formula	space group	functional	hole mass (at 8° from a) [m_e]	hole mass (along b) [m_e]
C6H8Br2Cl4N4Pd	C2/c	r2SCAN+rVV10	25	44